DFT results

orthorhombic sodium metasilicate (#36)
functional: HSE06@PBE
calculated VBM–CBM gap: 5.68 eV

tin diselenide, two-dimensional (2D) nanosheet
functional: GGA-PBEsol
calculated direct band gap: 1.094 eV

β-Sn (I41/amd), +1.5% biaxial strain in the (001) plane
functional: GGA-PBE
DOS near EF (about ±0.2 eV): 0.517 states/eV per atom
average vF: 12.27 10⁵ m/s
ΔE vs. the undeformed cell: 3.254 meV per atom
mean in-plane stress (negative in compression): 1.252 GPa

orthorhombic Pb2HfTiSe6 (lead hafnium titanium selenide) (#25)
functional: GGA-PBE
average volume per atom: 30.1 Å^3/atom

platinum diselenide, two-dimensional (2D) nanosheet
functional: LDA
ionisation energy: 5.90 eV

orthorhombic barium iodide (#62), +4.5% equibiaxial strain in (001), other strain components zero
functional: GGA-PBE
wavenumber of the lowest-lying optical phonon at the Brillouin zone centre (negative if imaginary): 10.30 1/cm

cubic niobium-germanium (#221)
functional: LDA
remark: doubtful: the k-mesh, or the interpolation on it, may be too coarse
DOS near EF (about ±0.2 eV): 0.889 states/eV per atom
average vF: 3.372 10⁵ m/s

orthorhombic MgZnO2 (magnesium zinc oxide) (#26), [100] axis strained uniaxially by +1.6%
functional: rigid-ion Morse (force field)
ΔE vs. the undeformed cell: 0.801 meV per atom
tension-positive uniaxial stress: 1.343 GPa

A15 V3Ge (#223), -4.5% equibiaxial strain in (001), other strain components zero
functional: LDA
DOS near EF (about ±0.2 eV): 1.112 states/eV per atom
ΔE vs. the undeformed cell: 79.35 meV per atom
mean in-plane stress (negative in compression): -26.48 GPa

CuAu-ordered Ga2AsSb (P-4m2), +2.4% biaxial strain in the (001) plane
functional: MACE-MPA-0 (machine-learned potential)
average volume per atom: 27.3 Å^3/atom

orthorhombic CdZnGeO4 (#74), under biaxial strain of +1.5% in the (010) plane
functional: r2SCAN0
calculated direct band gap: 3.775 eV

B3 zirconium carbide
functional: GGA-PBEsol
crystallographic density Dx: 5.363 g/cm³
mean nearest-neighbor separation: 2.181 Å
lattice parameter a: 5.038 Å
average of the 4 shortest interatomic distances from the Zr site: 2.181 Å
expt.: ZrC (Fm-3m): density 6.44 g/cm³

Sc2TaNbO8 (P1)
functional: r²SCAN
crystallographic density Dx: 5.770 g/cm³
mean nearest-neighbor separation: 1.944 Å
lattice parameter a: 6.990 Å
unit-cell edge length b: 7.086 Å
cell parameter along the c axis: 7.436 Å

tetragonal intermetallic FePt2Au (#123)
functional: WC
remark: not the ground state
calculated VBM–CBM gap: 0.00 eV

tetragonal AgBS2 (#122)
functional: GGA-PBE
calculated direct band gap: 2.243 eV

trigonal intermetallic Co3Pd (#164), [0001] axis strained uniaxially by +3%
functional: GGA-PBE
magnetization M: 1.33 μB/atom

trigonal MgCd2Te3 (magnesium cadmium telluride) (#156)
functional: GGA-PBE
wavenumber of the lowest-lying optical phonon at the Brillouin zone centre (negative if imaginary): 27.37 1/cm

orthorhombic intermetallic Mn2Fe3 (#69)
functional: MEAM (force field)
remark: without LO-TO splitting
highest-frequency Γ mode without LO–TO splitting: 263 1/cm

Bi2Ga2As3Br3, two-dimensional (2D) nanosheet
functional: rVV10
remark: without LO-TO splitting
highest-frequency Γ mode without LO–TO splitting: 308 1/cm

tetragonal NaBa2Ta3O10 (sodium barium tantalum oxide) (#123)
functional: BLYP
remark: doubtful: it includes the strain energy of another functional's geometry
ΔHf: -3.09 eV/atom

HfZrTi2Si4 (Pmmm)
functional: vdW-DF-C09
calculated VBM–CBM gap: 0.00 eV

FePd (R-3m), -1% biaxial strain in the (10-10) plane
functional: PET-OMat-S (machine-learned potential)
average volume per atom: 13.7 Å^3/atom

TaSe2, sheet, +2% biaxial strain in its plane
functional: GGA-PBEsol
wavenumber of the lowest-lying optical phonon at the Brillouin zone centre (negative if imaginary): 130.4 1/cm

rhombohedral In2GaAs2P5 (#160)
functional: r²SCAN
average volume per atom: 23.2 Å^3/atom